DFT results

According to r²SCAN, CsCl-type YPd has an average volume per atom of 21.4 Å³/atom.
According to r2SCAN+rVV10, InGaTe2 (space group R3m) has an average volume per atom of 33.2 Å³/atom.
At the r²SCAN level, NaLiPt4Al8 (space group R-3m) shows an average volume per atom of 16.8 Å³/atom.
At the r²SCAN level, trigonal ScZrInB3 (space group P-3m1) shows an average volume per atom of 13.3 Å³/atom.